First-principles data

MoOCl4 adsorbed on Si(100)-(2×1):OH,H (one pair per dimer, OH confined to one side of the dimer row) (1.18 nm² cell, gas at 10 Pa) was studied in transition-state theory on rev-vdW-DF2//r2SCAN+rVV10 (remark: not checked against measurements; an electron probably moves on adsorption), where its lg θ_eq for molecular adsorption at 250 °C, with no reactions considered equals -3.0.
Within transition-state theory on r2SCAN+rVV10, HfCl4 adsorbed on a full inhibitor layer of aniline (bound by aniline → aniline*; 1.3 per nm²), less one molecule per cell, on bare iridium(111) (1.59 nm² cell, gas at 10 Pa) (remark: not checked against measurements; a better pose may have been missed; with estimated vibrations) is found to have a lg θ_eq for molecular adsorption at 250 °C, with no reactions considered of 0.0.
Within transition-state theory on optB88-vdW//r2SCAN+rVV10, trimethylgallium adsorbed on a full inhibitor layer of aniline (bound by aniline + OH* → C6H6N* + H2O; 4.2 per nm²), less one molecule per cell, on amorphous HfO2 with 6.7×10¹⁴ OH/cm² (1.19 nm² cell, gas at 10 Pa) (remark: not checked against measurements; one patch of a glass that a learned potential made; with estimated vibrations) is found to have a lg θ_eq for molecular adsorption at 250 °C, with no reactions considered of -5.1.
Within transition-state theory on r2SCAN+rVV10, tetrakis(dimethylamido)hafnium adsorbed on a full inhibitor layer of FC6H4NH2 (bound by FC6H4NH2 → C6H5NF* + ½ H2; 2.7 per nm²), less one molecule per cell, on bare W(110) (1.48 nm² cell, gas at 10 Pa) (remark: not checked against measurements; with estimated vibrations) is found to have a lg θ_eq for molecular adsorption at 250 °C, with no reactions considered of -7.6.